Computed values

| Formula | Symmetry | System | Functional | Remark | ⁶⁹Ga isotropic hyperfine coupling [MHz] | ⁶⁹Ga anisotropic hyperfine parameter b (A∥ = a + 2b) [MHz] |
|---|---|---|---|---|---|---|
| β-Ga₂O₃ | No. 12 | pair made of the O vacancy and Li at the Ga position (V(O)–Li(Ga)), charge +2, spin 1, on the Ga site with 4 O at a mean 1.84 Å and the O site with 3 Ga at a mean 1.91 Å, about Cs symmetry, nucleus: Ga with 6 O at 1.94 to 2.12 Å, 3.45 Å from the atom with the most spin, mean of 2 alike | DD-PBE0 on HSE06 geometries | the isotropic part lacks core polarization | -5.95 | 0.22 |
| α-GaN | - | pair made of S at the N position and Cd at the Ga position (S(N)–Cd(Ga)), charge +1, spin 1/2, about C1 symmetry, nucleus: Ga with 4 N at 1.93 to 1.95 Å, 1.95 Å from the atom with the most spin, the lower in isotropic coupling's size of 2 such | r2SCAN on HSE06 geometries | the isotropic part lacks core polarization; in a test radical the isotropic part was over 25% off the all-electron value | -59.9 | 1.46 |
| ZB GaAs | - | pair made of H at an interstitial site and Se at the As position (Hᵢ–Se(As)), charge +1, spin 1/2, about C3v symmetry, nucleus: Ga with 1 H at 1.69 Å and 3 As at 2.42 Å, 3.45 Å from the atom with the most spin | DD-PBE0 on HSE06 geometries | this charge is never the stable one; the isotropic part lacks core polarization | 336 | 75.6 |